Calculated properties

Task: estimate the rev-vdW-DF2 result for the band of the skeletal bend at C bonded to two C and N (mixed with the bend of CH bonded to two C; the highest in wavenumber of 3 such; one mode per cell) at the reacting site after the step OH* + aniline → NHPh* + H2O on hydroxylated (-111) surface of monoclinic HfO2 with 2.3 terminal OH/nm² and 2.3 bridging OH/nm² (1.3 nm² supercell) (remark: not checked against measurements; the product may have lower forms).
Answer: integrated IR absorption intensity per cell, polarised along the surface normal 24 km/mol

Q: What does r2SCAN give for a Zn atom (bonded to 3 O and 1 H; to 4 O without the defect; 1.68 Å from the defect) at interstitial H (charge -1; as H on metal; nearest metals Zn at 1.7 Å, Zn at 1.7 Å, Zn at 2.6 Å, In at 2.6 Å and In at 3.3 Å) in amorphous In-Zn-O with In:Zn = 1:5 (remark: not checked against measurements; a learned potential made the glass; usually not the lowest form at this charge; without the cell's charged background, about 0.2 eV higher per unit of positive charge; with the core hole its sign may differ)?
A: The initial-state contribution to the Zn 1s binding energy shift from the average over Zn atoms in the defect-free film is 0.58 eV and the initial-state Zn 1s core-level binding energy shift relative to the same atom in the defect-free structure is 0.53 eV.

Task: estimate the RPBE//rev-vdW-DF2 result for the reaction Si3H8* → SiH3SiHSiH3* + H* on Ru/Si-terminated CsCl-type RuSi(110) with 2.1 trimethylenemethane (tmm) per nm² preadsorbed (0.97 nm² cell, tmm: trimethylenemethane) (remark: not checked against measurements; an adsorbate has partly split; it may split as it lands; the surface itself rearranges; a bond is so stretched that an adsorbate may be little more than its pieces; the layer rearranges into a higher form than its reference, and a lower one may exist).
Answer: surface reaction energy ΔE, each adsorbate in its own cell 0.39 eV

Task: estimate the r2SCAN result for the Ca–Mn complex (Ca_Ga–Mn_Ga) in hexagonal GaN (ground-state structure at each charge state q) (remark: not checked against measurements).
Answer: lowest of the three principal elastic dipole components, charge -1, Fermi level pinned to the VBM (positive = lattice dilation) 11.2 eV, P_2 (principal elastic dipole components ordered P_1 ≤ P_2 ≤ P_3, positive = expansive), q = -1, E_F = E_VBM 15.6 eV and elastic dipole tensor, max. principal value (q = -1, E_F at VBM, > 0 for expansion) 16.9 eV

Q: What does r2SCAN+rVV10 give for the band of the antisymmetric Ge-H stretch of GeH3 bonded to Si (2 modes per cell) at the reacting site after the step Ge2H6(g) → GeH3* + GeH3* (at the two atoms of one dimer (bare Si and bare Sn)) on Si(001)-2×1 with all other surface sites capped by H (2.4 nm² supercell) (remark: the product may have lower forms)?
A: The ω_harm (intensity-weighted mean) is 2131 cm-1, the anharmonic vibrational frequency in the Morse approximation is 2054 cm-1 and the harmonic wavenumber with deuterium substituted for hydrogen is 1519 cm-1.

Task: estimate the DD-r2SCAN result for the S–vacancy complex (S_As–Va_As) in zinc-blende GaAs (net magnetization 0 μB (q = +2), 1 μB (q = +1)) (remark: one charge is never the lowest (negative U); the pair isn't bound at some charges; the carrier changes its orbital on the way; one vibration describes it poorly; from an extrapolated curve; such barriers missed their lab check, and real ones can be far lower).
Answer: E_b,n (classical, CC diagram, q = +2 before capture) 0.01 eV

Task: estimate the RPBE + harmonic transition-state theory on rescaled r2SCAN geometries and vibrations result for migration of the F interstitial in Nb2N [P-31m] (fastest direction, in the (001) plane, at 1 bar F2, assuming a dilute solution and no compound formation) (remark: not checked against measurements; one hop wasn't confirmed by a DFT saddle, so a barrier may be higher).
Answer: log₁₀[Φ/(atoms m⁻¹ s⁻¹)] at 100 °C 10.4, log₁₀[Φ/(atoms m⁻¹ s⁻¹)] at 400 °C 13.5 and log₁₀[Φ/(atoms m⁻¹ s⁻¹)] at 800 °C 15.1

Task: estimate the HSE06 result for interstitial H near the interface of amorphous Al2O3 on ZnO(11-20) (0.8 Å into the ZnO from interface 1, bonded to 1 O at charge +1, bonded to 2 Zn at charge -1, Fermi level at the VBM of ZnO, against H2 molecules) (remark: one site in one model; not checked against measurements).
Answer: defect formation energy E_f for q = 0 2.80 eV and defect formation energy E_f for q = -1 4.17 eV

Task: estimate the r2SCAN result for an O atom (bonded to 3 In and 1 Ga; 3.93 Å from the defect) at an O vacancy holding one H (charge -1; as H on metal; the missing O was bonded to 2 In and 1 Ga; nearest metals Ga at 1.5 Å, In at 1.8 Å, In at 2.3 Å, Ga at 3.0 Å and Ga at 3.3 Å) in amorphous In-Ga-O with In:Ga = 1:1 (remark: not checked against measurements; a learned potential made the glass; it may ionize in a larger cell; metals trap two of the electrons, and in HSE06 such forms are almost never as stable as charge +1; without the cell's charged background, about 0.2 eV higher per unit of positive charge; with the core hole its sign may differ).
Answer: initial-state contribution to the O 1s binding energy shift from the average over O atoms in the defect-free film 0.63 eV and initial-state O 1s core-level binding energy shift relative to the same atom in the defect-free structure -0.02 eV

Task: estimate the LC-ωPBE-D3(BJ)/SMD//B3LYP-D4 result for cleavage of Si(SiH3)2F-H at the Si-H bond by OH⁻ in the presence of N(CH3)4⁺ in aqueous solution, as a model of silicon (associative reaction path, 1 M etchant as a preformed complex, 3 added explicit waters) (remark: this method missed its lab check).
Answer: ΔG(separated reactants → intermediate adduct) at 25 °C -22.3 kJ mol⁻¹, relative Gibbs free energy of transition state 2 at 25 °C (Si–H bond cleavage plus 2 H transfers, separated reactants = 0) 27.7 kJ mol⁻¹ and G(product complex) − G(separated reactants) at 25 °C -92.7 kJ mol⁻¹

Task: estimate the r2SCAN+rVV10 result for the band of the O-H stretch of OH bonded to Si (one mode per cell) at the reacting site before the step B-O-H* + HfCl4 → B-O-HfCl3* + HCl (earlier: BCl3 binds at O-H and loses Cl as HCl, then H2O replaces the grafted group's Cl with OH, releasing HCl (twice)) on hydroxylated α-cristobalite SiO2(101) (single silanols, 4.9 OH/nm²) (1.6 nm² supercell) (remark: not checked against measurements).
Answer: integrated IR absorption intensity per cell, polarised along the surface normal 17 km/mol

Q: What does LDA give for zinc blende GaN with Sr on 4.17% of the cation sites and Sn on 4.17% of the cation sites (stress-free, one quasi-random Ga44Sr2Sn2N48 cell) (remark: not checked against measurements)?
A: The energy relative to the wurtzite phase is 28.0 meV per formula unit.

Q: What does HSE06 on r2SCAN geometries give for an O atom (bonded to 4 In; to 3 In without the defect; 2.73 Å from the defect) at an O vacancy holding two H (charge +2; as one H on metal and a hydroxyl; the missing O was bonded to 3 In; nearest metals In at 2.0 Å, In at 2.1 Å, In at 2.3 Å, Zn at 3.4 Å and In at 3.6 Å) in amorphous In-Zn-O with In:Zn = 5:1 (remark: such values missed their lab check; a learned potential made the glass; the sign means little, as η is near 1)?
A: The ¹⁷O quadrupole coupling constant (C_Q) is -2.47 MHz.

Q: What does DD-r2SCAN give for the C–vacancy complex (C_N–Va_Al) in 2H-AlN (net magnetization 1 μB (q = -1), 0 μB (q = -2)) (remark: one charge is never the lowest (negative U))?
A: The transition level ε(2−/−) measured from the VBM is 2.98 eV and the transition level ε(2−/−) measured down from the CBM is 3.66 eV.

Q: What does r2SCAN give for AlOs [Pm-3m] (remark: not checked against measurements)?
A: The area-normalised bulk conductance in the ballistic limit ([10-1] direction, 300 K) is 1.36 ×10¹⁵ S/m².

Task: estimate the HSE06 result for interstitial N next to interstitial N in 4H-SiC [P63mc] (in its lowest form at each charge) (remark: not checked against measurements).
Answer: formation energy change ΔE_form of the defect in charge state 0 for a -1.5% hydrostatic change in cell volume 403 meV, formation energy change ΔE_form of the defect in charge state 0 for a +1.5% hydrostatic change in cell volume -392 meV, strain-induced shift in formation energy under -2% in-plane biaxial strain on (001), charge state q = 0 1000 meV, formation energy at -1% strain under [100] uniaxial stress relative to the unstrained crystal, charge state 0, energetically most favourable orientation 89 meV and formation energy at +1% strain under [100] uniaxial stress relative to the unstrained crystal, charge state 0, energetically most favourable orientation -391 meV

Task: estimate the PBEsol + non-self-consistent spin-orbit coupling on rescaled r2SCAN geometries result for a free-standing 1.14 nm thick (001) film of TaP [I41md] (8 atomic layers, unlike faces with the top one Ta-terminated, with 9 H atoms/nm² adsorbed in an ordered layer on the top face, 300 K, current along the less conductive in-plane <100> axis) (remark: not checked against measurements; for the clean film: functionals differ widely on its moments).
Answer: ballistic conductance normalised by that of the bare film for the same transport direction 0.709

Q: What does B3LYP-D4/C-PCM give for the aqueous cleavage of the Ti-O bond of Ti(OH)F2-OTi(OH)3 (a cluster model of TiO2) by HF with H3O⁺ (3 further explicit waters, etchant at 1 mol/L, its parts already together, a path on which the metal first binds the new group) (remark: this method missed its lab check; the metal has fewer neighbors than in many solids, so may react far more easily than its film; the metal may hold too few waters; ωB97M-V's barriers on metals are below measured ones; forms with a further bridge, which can be much lower, were left out)?
A: The Gibbs free energy at 25 °C of the upper point relative to the lower point (points taken from the ωB97M-V barrier) is 49.6 kJ mol⁻¹.

Task: estimate the PBEsol result for the band of the symmetric Si-Cl stretch of Cl bonded to Si (the 2nd highest in wavenumber of 3 such; one mode per cell) at the reacting site after the step O-H* + Si2Cl6 → O-Si(SiCl3)Cl2* + HCl (SiCl3 = trichlorosilyl) on OH-terminated amorphous InGaZnO4 (6.9 OH nm⁻²) (1.2 nm² supercell) (remark: one small patch, and a learned potential made the glass; the product may have lower forms).
Answer: avg. bond length (stretching bonds) 2.059 angstrom

Q: What does HSE06 give for O interstitial near the amorphous HfO2/amorphous InGa3Zn2O8 interface (1.0 Å into amorphous InGa3Zn2O8 from interface 2, bonded to 1 Hf + 1 In + 2 O at charge +2 and to 2 Hf + 1 In at charge -2) (remark: one site in one model; a metastable level; the glass itself may hold the carrier; the defect moves or rebonds away from this site; this method missed its lab check)?
A: The 0/-1 trap level above the valence band edge of amorphous InGa3Zn2O8 is 2.85 eV, the E_CBM(a-InGa3Zn2O8) − ε(0/-1) is 0.01 eV, the 0/-1 trap level above the valence band edge of amorphous HfO2 is 2.75 eV and the E_CBM(a-HfO2) − ε(0/-1) is 2.80 eV.

Q: What does r2SCAN give for ZnS [F-43m] (tensile loading in the [100] direction, uniaxial stress state)?
A: The tensile modulus at low strain is 60 GPa.

Q: What does r2SCAN on HSE06 geometries give for the Si–H complex (Si_In–H_i) in ZB InP (charge +1, spin 1/2, about C3v symmetry, nucleus: P with 1 H at 1.58 Å and 3 In at 2.55 Å, with the most spin) (remark: this charge is never the stable one; the isotropic part lacks core polarization)?
A: The A_iso(³¹P) is 361 MHz and the ³¹P anisotropic hyperfine coupling constant b (A∥ = a + 2b) is 122 MHz.

Q: What does ωB97X-D3(BJ) give for the reactant complex of the gas-phase protolysis SiH(N(CH3)2)3 + HCOOH → SiH(N(CH3)2)2(OCHO) + HN(CH3)2 (singlet)?
A: The ΔS with respect to the free reactants at 298 K and 1 bar is -166.3 J/(mol K) and the overall charge on the first reactant's atoms by Hirshfeld (stockholder) partitioning is 0.10 e.

Q: What does r2SCAN + harmonic transition-state theory give for migration of the C interstitial in Re [P63/mmc] (fast-diffusion direction, which lies in the (001) plane, CH4/H2 atmosphere at 1 bar per gas, dilute-limit model excluding compound formation) (remark: this method missed its lab check on diffusivities; beyond the dilute limit, so only a formal value)?
A: The log₁₀[Φ/(atoms m⁻¹ s⁻¹)] at 800 °C is 11.6.